| Compound | Case | Method | Remark | Q_Bader of W (ground state) [e] | Bader charge on W in the core-hole state, including the charge of the hole [e] |
|---|---|---|---|---|---|
| pristine W(110) | surface W atom (bonded to 10 W, and to C and Ru of the adsorbate; 0.1 Å above the adsorbate-free surface's top heavy atom; one of 2 alike) beside intact adsorbed (2,4-dimethylpentadienyl)(ethylcyclopentadienyl)ruthenium, surface concentration Γ = 0.88 nm⁻² | r²SCAN on r²SCAN+rVV10 geometries | partly dissociated, with a bond stretched by over 18% | 0.23 | -0.36 |